molecular O2 at an interstitial site in a-InGaZnO4 (at a site beside a void where it rests at charge 0 as a triplet O2 molecule, with O bonded to no metal, and O bonded to no metal) was studied in HISS (remark: a learned potential made the glass; not checked against measurements, and a related check on crystals missed; one site in one model), where its transition level below conduction band (-1/-2) equals 0.59 eV.